Zr<sub>4</sub>CuPdAs<sub>6</sub> (I-42m, tetragonal)
functional: PBEsol
remark: doubtful
energy relative to the composition-weighted average of Zr<sub>2</sub>PdAs<sub>3</sub> and Zr<sub>2</sub>CuAs<sub>3</sub> in their P-4m2 forms: -5.849 meV atom⁻¹